{"formula": "TlAg2C2O6", "sg": "P-1", "xc": "HSE06 hybrid DFT", "theoretical bandgap energy [eV]": 0.90}
{"formula": "MoCrSr4O8", "sg": "C2/m", "xc": "GW (G₀W₀@r2SCAN)", "theoretical bandgap energy [eV]": 1.64}
{"formula": "MoAgSbO6", "sg": "P-31c", "xc": "r2SCAN meta-GGA", "theoretical bandgap energy [eV]": 0.43}
{"formula": "NbCoAcO6", "sg": "C2", "xc": "HSE06 hybrid DFT", "theoretical bandgap energy [eV]": 3.07}
{"formula": "CaRbBr2Cl", "sg": "P4/mbm", "xc": "r2SCAN+rVV10", "theoretical bandgap energy [eV]": 5.30}
{"formula": "PuCoCdO6", "sg": "P-31c", "xc": "HSE06 hybrid DFT", "theoretical bandgap energy [eV]": 2.42}
{"formula": "U2LaCs3Se9", "sg": "P-3m1", "xc": "r2SCAN+rVV10", "theoretical bandgap energy [eV]": 0.40}
{"formula": "CuSBr", "sg": "P-3m1", "xc": "r2SCAN+rVV10", "theoretical bandgap energy [eV]": 0.00}
{"formula": "HfPa2Na2Se6", "sg": "C2/m", "xc": "HSE06 hybrid DFT", "theoretical bandgap energy [eV]": 0.00}
{"formula": "ScPSe3S", "sg": "P-1", "xc": "HSE06 hybrid DFT", "theoretical bandgap energy [eV]": 1.89}
{"formula": "MgZnTi2O6", "sg": "C2/c", "xc": "HSE06 hybrid DFT", "theoretical bandgap energy [eV]": 5.06}
{"formula": "RhThSiH", "sg": "P4/nmm", "xc": "r2SCAN meta-GGA", "theoretical bandgap energy [eV]": 0.00}
{"formula": "Sr2EuSbO6", "sg": "P21/c", "xc": "HSE06 hybrid DFT", "theoretical bandgap energy [eV]": 3.64}
{"formula": "HfLi2Cs2Po4", "sg": "C222", "xc": "HSE06 hybrid DFT", "theoretical bandgap energy [eV]": 2.14}
{"formula": "Ru2PbO6", "sg": "P-31m", "xc": "r2SCAN meta-GGA", "theoretical bandgap energy [eV]": 0.69}
{"formula": "ZrTeSe4", "sg": "P2/m", "xc": "HSE06 hybrid DFT", "theoretical bandgap energy [eV]": 1.14}
{"formula": "SnAg4Sr", "sg": "F-43m", "xc": "r2SCAN meta-GGA", "theoretical bandgap energy [eV]": 0.14}
{"formula": "SnCrO4", "sg": "I-4m2", "xc": "HSE06 hybrid DFT", "theoretical bandgap energy [eV]": 0.00}
{"formula": "Rb3SbO4", "sg": "I-42m", "xc": "HSE06 hybrid DFT", "theoretical bandgap energy [eV]": 4.13}
{"formula": "LaLiSe2", "sg": "R-3m", "xc": "HSE06 hybrid DFT", "theoretical bandgap energy [eV]": 2.39}
{"formula": "C12H8FN3", "sg": "P-1", "xc": "HSE06 hybrid DFT", "theoretical bandgap energy [eV]": 3.24}
{"formula": "InCa2SrN", "sg": "P4/mmm", "xc": "r2SCAN+rVV10", "theoretical bandgap energy [eV]": 0.00}
{"formula": "C18H12BeN2O2S2", "sg": "Aea2", "xc": "HSE06 hybrid DFT", "theoretical bandgap energy [eV]": 3.11}
{"formula": "nickel diarsenate", "sg": "P1", "xc": "HSE06 hybrid DFT", "theoretical bandgap energy [eV]": 4.32}